First-principles data

When substitutional As on the O site (As_O) in indium gallium zinc oxide (ZnInGaO4) in R3m, No. 160 (ordered structure, O site coordinated by 1 Ga and 3 Zn, neutral charge state, 1 unpaired electron) is calculated with r²SCAN, the on-site force constant of As along the softest direction is 10.5 eV/Å², the intermediate principal on-site spring constant k_mid of arsenic is 13.4 eV/Å² and the on-site force constant of As along the stiffest direction is 13.8 eV/Å².